* (100) η2-AlCu surface, slab thickness = 13.7 Å: PET-OMAD-S (machine-learned potential) specific surface energy 1.44 J/m²